{"compound": "zinc-blende GaAs", "space_group": "F-43m", "system": "C on As's site next to Si on Ga's site, charge 0, C3v symmetry", "method": "r²SCAN", "defect bond length d_C-Si from a single-k-point calculation in the 64-site supercell [angstrom]": 1.915, "total spin moment m_spin [μB]": 0}